Simulation summary

Ba2LaCu3O7 [Pmmm] (+1% uniaxial strain along [001]) was studied in PET-OMAD-S (machine-learned potential), where its energy relative to the unstrained cell equals 0.450 meV/atom and its uniaxial stress, positive in tension equals 1.105 GPa.